First-principles data

transition-state theory on r2SCAN+rVV10 predicts that one NO molecule in amorphous silicon oxycarbide with 9% C and no H (modelled as Si42C10O64) (at one cell's bottleneck, in a ring of 6 Si, 1 C and 5 O atoms, centred 1.6 Å from the nearest atom of the undisturbed glass, closest contact O to O 2.27 Å) (remark: not checked against measurements; the glass is a bond-switching model; the search can miss sites where the gas takes an electron or reacts; uncertain by an order of magnitude or more; a real film may be far more permeable) has a log10 of the permeability in mol/(m s Pa) (that cell's, dilute gas, 25 °C) of -51.9, a log10 of the permeability in mol/(m s Pa) (that cell's, dilute gas, 200 °C) of -38.7, a log10 of the permeability in mol/(m s Pa) (that cell's, dilute gas, 400 °C) of -31.9 and a log10 of the permeability in mol/(m s Pa) (that cell's, dilute gas, 900 °C) of -25.0. transition-state theory on PBE0-D3(BJ) on r2SCAN+rVV10 geometries predicts that one Ne atom in organosilicate glass (SiCOH) with CH2 as a quarter of its bridges (modelled as Si32C16O48H32) (remark: not checked against measurements; the glass is a bond-switching model; uncertain by an order of magnitude or more; a real film may be far more permeable) has a log10 of the permeability in mol/(m s Pa) (dilute gas, 25 °C, median over 5 cells) of -18.3, a log10 of the permeability in mol/(m s Pa) (dilute gas, 200 °C, median over 5 cells) of -16.4 and a log10 of the permeability in mol/(m s Pa) (dilute gas, 400 °C, median over 5 cells) of -15.5. transition-state theory on r2SCAN on r2SCAN+rVV10 geometries predicts that one triplet O2 molecule in porous OSG (SiCOH) with CH3/Si = 2/3 (Si27C18O45H54 cell) (remark: not checked against measurements; the glass is a bond-switching model; the search can miss sites where the gas takes an electron or reacts; may be far too high, as there is hardly a barrier; uncertain by an order of magnitude or more; a real film may be far more permeable; in some cells the top is approximate, as no saddle converged, or a lower path may be missing) has a log10 of the permeability in mol/(m s Pa) (dilute gas, 25 °C, median over 5 cells) of -12.8, a log10 of the permeability in mol/(m s Pa) (dilute gas, 200 °C, median over 5 cells) of -12.7 and a log10 of the permeability in mol/(m s Pa) (dilute gas, 400 °C, median over 5 cells) of -12.6. transition-state theory on r2SCAN+rVV10 predicts that one Kr atom in amorphous Si36F8O68 representing fluorosilicate glass (SiOF) with 7 at.% F (remark: not checked against measurements; the glass is a bond-switching model; uncertain by an order of magnitude or more; a real film may be far more permeable) has a log10 of the permeability in mol/(m s Pa) (dilute gas, 200 °C, median over 5 cells) of -24.2, a log10 of the permeability in mol/(m s Pa) (dilute gas, 400 °C, median over 5 cells) of -21.2 and a log10 of the permeability in mol/(m s Pa) (dilute gas, 900 °C, median over 5 cells) of -18.2. transition-state theory on r2SCAN+rVV10 predicts that one H2 molecule in Nb2O5 in non-crystalline form (diffusion bottleneck of a single cell, in an Nb5O5 ring, centered 2.12 Å from the closest atom of the guest-free glass, closest contact d(H–O) = 2.22 Å) (remark: not checked against measurements; a learned potential made the glass; uncertain by an order of magnitude or more; a real film may be far more permeable) has a log10 of the permeability in mol/(m s Pa) (that cell's, dilute gas, 25 °C) of -23.6, a log10 of the permeability in mol/(m s Pa) (that cell's, dilute gas, 200 °C) of -19.8 and a log10 of the permeability in mol/(m s Pa) (that cell's, dilute gas, 400 °C) of -17.8. transition-state theory on r2SCAN+rVV10 predicts that one H2 molecule in phosphosilicate glass with one P to eight Si (modelled as Si32P4O74) (at one cell's bottleneck, in a ring of 7 Si, 1 P and 8 O atoms, centred 2.16 Å from the nearest atom of the undisturbed glass, closest contact H to O 2.18 Å) (remark: not checked against measurements; the glass is a bond-switching model; uncertain by an order of magnitude or more; a real film may be far more permeable) has a log10 of the permeability in mol/(m s Pa) (that cell's, dilute gas, 25 °C) of -20.7, a log10 of the permeability in mol/(m s Pa) (that cell's, dilute gas, 200 °C) of -17.9, a log10 of the permeability in mol/(m s Pa) (that cell's, dilute gas, 400 °C) of -16.5 and a log10 of the permeability in mol/(m s Pa) (that cell's, dilute gas, 900 °C) of -14.9. transition-state theory on r2SCAN+rVV10 predicts that one NO molecule in amorphous Si44N62H26 (a model of SiN:H at 20 at.% H concentration) (bottleneck geometry for a single cell: centre to nearest atom of the empty glass 1.8 Å, shortest guest–glass separation O···H 2.03 Å) (remark: not checked against measurements; the glass is a bond-switching model; bonds of the glass change; the search can miss sites where the gas takes an electron or reacts; for the intact gas, which may also react with the glass; the gas reacts beyond the saddle; uncertain by an order of magnitude or more; a real film may be far more permeable) has a log10 of the permeability in mol/(m s Pa) (that cell's, dilute gas, 25 °C) of -48.0, a log10 of the permeability in mol/(m s Pa) (that cell's, dilute gas, 200 °C) of -36.2 and a log10 of the permeability in mol/(m s Pa) (that cell's, dilute gas, 400 °C) of -30.2. transition-state theory on r2SCAN+rVV10 gives one HF molecule in a-C:H with 36 at.% H (modeled as C96H54) (remark: not checked against measurements; the glass is a bond-switching model; uncertain by an order of magnitude or more; a real film may be far more permeable) a log10 of the permeability in mol/(m s Pa) (dilute gas, 200 °C, median over 5 cells) of -22.0 and a log10 of the permeability in mol/(m s Pa) (dilute gas, 400 °C, median over 5 cells) of -19.8. transition-state theory on rev-vdW-DF2 on r2SCAN+rVV10 geometries predicts that one NH3 molecule in a-Si:H supercell of composition H12Si108 (hydrogen atomic fraction 10%) (remark: not checked against measurements; a learned potential made the glass; for the intact gas, which may also react with the glass; uncertain by an order of magnitude or more; a real film may be far more permeable; in some cells the gas only turns or shifts at the saddle, or the barrier is only a lower bound for its path, or a lower path may be missing, or the top is approximate, as no saddle converged, or what the saddle joins is unconfirmed, or another electronic state may be lower) has a log10 of the permeability in mol/(m s Pa) (dilute gas, 200 °C, median over 5 cells) of -43.2 and a log10 of the permeability in mol/(m s Pa) (dilute gas, 400 °C, median over 5 cells) of -35.0. transition-state theory on rev-vdW-DF2 on r2SCAN+rVV10 geometries predicts that one NH3 molecule in densified a-SiO2 (remark: not checked against measurements; the glass is a bond-switching model; may hold only below about 10^5 Pa; uncertain by an order of magnitude or more; a real film may be far more permeable; in some cells a lower path may be missing, or one of the path's saddles is unconfirmed, so the barrier may be too low) has a log10 of the permeability in mol/(m s Pa) (dilute gas, 25 °C, median over 5 cells) of -36.3. transition-state theory on PBE0-D3(BJ) on r2SCAN+rVV10 geometries predicts that one HF molecule in amorphous SiOCN with 11% H (modelled as Si40O40N18C10H14) (remark: not checked against measurements; the glass is a bond-switching model; may hold only below about 10^0 Pa; for the intact gas, which may also react with the glass; uncertain by an order of magnitude or more; a real film may be far more permeable; in some cells one of the path's saddles is unconfirmed, so the barrier may be too low, or the gas only turns or shifts at the saddle) has a log10 of the permeability in mol/(m s Pa) (dilute gas, 25 °C, median over 5 cells) of -12.4. transition-state theory on PBE0-D3(BJ) on r2SCAN+rVV10 geometries predicts that one Kr atom in amorphous SiO2 with one OH group per six Si atoms (Si36O75H6 model) (remark: not checked against measurements; the glass is a bond-switching model; uncertain by an order of magnitude or more; a real film may be far more permeable) has a log10 of the permeability in mol/(m s Pa) (dilute gas, 200 °C, median over 5 cells) of -29.7 and a log10 of the permeability in mol/(m s Pa) (dilute gas, 400 °C, median over 5 cells) of -25.2. transition-state theory on r2SCAN+rVV10 predicts that one N2 molecule in Si2N2O in non-crystalline form (at the bottleneck of one cell, ring of 6 Si, 5 N and 1 O atoms, centered 1.88 Å from the nearest atom of the unperturbed glass, shortest contact N–O 2.18 Å) (remark: not checked against measurements; a learned potential made the glass; for the intact gas, which may also react with the glass; uncertain by an order of magnitude or more; a real film may be far more permeable) has a log10 of the permeability in mol/(m s Pa) (that cell's, dilute gas, 25 °C) of -71.2, a log10 of the permeability in mol/(m s Pa) (that cell's, dilute gas, 200 °C) of -50.7, a log10 of the permeability in mol/(m s Pa) (that cell's, dilute gas, 400 °C) of -40.3 and a log10 of the permeability in mol/(m s Pa) (that cell's, dilute gas, 900 °C) of -29.6. transition-state theory on r2SCAN+rVV10 gives one CH4 molecule in hydrogenated amorphous silicon carbonitride (SiCN:H) with 21% H (modelled as Si46N32C26H28) (at one cell's bottleneck, in a ring of 7 Si, 2 C and 5 N atoms, centred 0.42 Å from the nearest atom of the undisturbed glass, closest contact H to Si 1.86 Å) (remark: not checked against measurements; the glass is a bond-switching model; bonds of the glass change; for the intact gas, which may also react with the glass; uncertain by an order of magnitude or more; a real film may be far more permeable) a log10 of the permeability in mol/(m s Pa) (that cell's, dilute gas, 25 °C) of -132.0, a log10 of the permeability in mol/(m s Pa) (that cell's, dilute gas, 200 °C) of -89.1 and a log10 of the permeability in mol/(m s Pa) (that cell's, dilute gas, 400 °C) of -67.3. transition-state theory on r2SCAN+rVV10 gives one Kr atom in borophosphosilicate glass (Si28B6P4O75, B:P:Si = 3:2:14) (at the bottleneck window of one cell, a ring made up of 7 Si, 1 B, 3 P and 11 O, centered 2.3 Å from the nearest atom of the guest-free glass, shortest contact r(Kr···O) = 2.76 Å) (remark: not checked against measurements; the glass is a bond-switching model; uncertain by an order of magnitude or more; a real film may be far more permeable) a log10 of the permeability in mol/(m s Pa) (that cell's, dilute gas, 25 °C) of -31.6, a log10 of the permeability in mol/(m s Pa) (that cell's, dilute gas, 200 °C) of -25.0, a log10 of the permeability in mol/(m s Pa) (that cell's, dilute gas, 400 °C) of -21.7 and a log10 of the permeability in mol/(m s Pa) (that cell's, dilute gas, 900 °C) of -18.3. transition-state theory on r2SCAN+rVV10 gives one H2O molecule in amorphous SiBCN (hydrogen content 8 at.%, cell composition Si28B24N54C8H10) (at the bottleneck window of one cell, a ring made up of 4 Si, 5 B and 9 N, centered 1.78 Å from the nearest atom of the guest-free glass, shortest contact r(O···H) = 1.86 Å) (remark: not checked against measurements; the glass is a bond-switching model; for the intact gas, which may also react with the glass; a lower path may be missing; uncertain by an order of magnitude or more; a real film may be far more permeable) a log10 of the permeability in mol/(m s Pa) (that cell's, dilute gas, 200 °C) of -14.1 and a log10 of the permeability in mol/(m s Pa) (that cell's, dilute gas, 400 °C) of -14.4. transition-state theory on r2SCAN+rVV10 gives one H2O molecule in TiO2 in non-crystalline form (remark: not checked against measurements; a learned potential made the glass; may hold only below about 10^1 Pa; for the intact gas, which may also react with the glass; uncertain by an order of magnitude or more; a real film may be far more permeable; in some cells the gas reacts beyond the saddle, or a lower path may be missing, or the gas only turns or shifts at the saddle) a log10 of the permeability in mol/(m s Pa) (dilute gas, 25 °C, median over 5 cells) of -41.2. transition-state theory on r2SCAN+rVV10 predicts that one Cl2 molecule in methylated silica glass (SiCOH) with three Si atoms per methyl group (simulation cell Si30C10O55H30) (bottleneck geometry for a single cell: centre to nearest atom of the empty glass 1.67 Å, shortest guest–glass separation Cl···H 2.56 Å) (remark: not checked against measurements; the glass is a bond-switching model; may hold only below about 10^4 Pa; the top is approximate, as no saddle converged; uncertain by an order of magnitude or more; a real film may be far more permeable) has a log10 of the permeability in mol/(m s Pa) (that cell's, dilute gas, 25 °C) of -14.3. transition-state theory on r2SCAN+rVV10 predicts that one He atom in Al2O3 in non-crystalline form (diffusion bottleneck of a single cell, in an Al6O6 ring, centered 1.7 Å from the closest atom of the guest-free glass, closest contact d(He–O) = 2.06 Å) (remark: not checked against measurements; a learned potential made the glass; uncertain by an order of magnitude or more; a real film may be far more permeable) has a log10 of the permeability in mol/(m s Pa) (that cell's, dilute gas, 25 °C) of -37.5, a log10 of the permeability in mol/(m s Pa) (that cell's, dilute gas, 200 °C) of -28.5 and a log10 of the permeability in mol/(m s Pa) (that cell's, dilute gas, 400 °C) of -24.0. transition-state theory on r2SCAN+rVV10 predicts that one H2 molecule in amorphous sp²-bonded BN (at one cell's bottleneck, in a ring of 7 B and 7 N atoms, centred 2 Å from the nearest atom of the undisturbed glass, closest contact H to N 1.93 Å) (remark: not checked against measurements; the glass is a bond-switching model; for the intact gas, which may also react with the glass; uncertain by an order of magnitude or more; a real film may be far more permeable) has a log10 of the permeability in mol/(m s Pa) (that cell's, dilute gas, 25 °C) of -41.2, a log10 of the permeability in mol/(m s Pa) (that cell's, dilute gas, 200 °C) of -31.0 and a log10 of the permeability in mol/(m s Pa) (that cell's, dilute gas, 400 °C) of -25.8. transition-state theory on r2SCAN+rVV10 gives one triplet O2 molecule in a-SiC:H (42 at.% H, Si40C44H60) (remark: not checked against measurements; the glass is a bond-switching model; the search can miss sites where the gas takes an electron or reacts; uncertain by an order of magnitude or more; a real film may be far more permeable; in some cells the gas is partly an ion, which semilocal DFT favours, or another electronic state may be lower) a log10 of the permeability in mol/(m s Pa) (dilute gas, 25 °C, median over 5 cells) of -41.8, a log10 of the permeability in mol/(m s Pa) (dilute gas, 200 °C, median over 5 cells) of -32.1 and a log10 of the permeability in mol/(m s Pa) (dilute gas, 400 °C, median over 5 cells) of -27.2. transition-state theory on PBE0-D3(BJ) on r2SCAN+rVV10 geometries gives one Ne atom in amorphous Si4O5N2 (remark: not checked against measurements; a learned potential made the glass; uncertain by an order of magnitude or more; a real film may be far more permeable; in some cells the top is approximate, as no saddle converged, or the barrier is only a lower bound for its path) a log10 of the permeability in mol/(m s Pa) (dilute gas, 25 °C, median over 5 cells) of -27.8, a log10 of the permeability in mol/(m s Pa) (dilute gas, 200 °C, median over 5 cells) of -22.5, a log10 of the permeability in mol/(m s Pa) (dilute gas, 400 °C, median over 5 cells) of -19.8 and a log10 of the permeability in mol/(m s Pa) (dilute gas, 900 °C, median over 5 cells) of -17.1.